DFT results

| formula | symmetry | method | result |
|---|---|---|---|
| As1 Se1 Si1 | Pnna, #52 | r2SCAN+rVV10 | ⟨V_Bader⟩(Si) 11.8 Å³; ⟨V_Bader⟩(As) 27.8 Å³; ⟨V_Bader⟩(Se) 34.1 Å³ |
| C6H6MnN4S2 | P2_1/c, #14 | r2SCAN+rVV10 | calculated lowest direct bandgap 2.93 eV |
| Bi1 F3 | Cmcm, #63 | DFT-r2SCAN | EFG V_zz (Bi) -7.82 ×10²¹ V/m²; EFG asymmetry (Bi) 0.53; magnitude of the Bi quadrupole coupling constant 79.8 MHz; highest nuclear quadrupole resonance frequency of bismuth 13.0 MHz |
| Ca1 Pd4 Sb2 | P4_2/mnm, #136 | DFT-r2SCAN | ⟨V_Bader⟩(Ca) 14.2 Å³; ⟨V_Bader⟩(Pd) 18.9 Å³; ⟨V_Bader⟩(Sb) 23.4 Å³ |